First-principles data

Compound  Space group  System  Functional  Remark  DOS within ~0.2 eV of E_F [states/eV per atom]
CaIn2Pd4  -  (100) thin film, thickness ≈ 8 Å, indices referred to the ordered cell, Ga substituted for the outermost In  DFT (r2SCAN)  doubtful  0.461
AuCa2Ga  Amm2, orthorhombic  (110) slab, 9.1 Å slab  DFT (PBEsol)  doubtful: this method may have relaxed the cell to another structure than the given one  0.738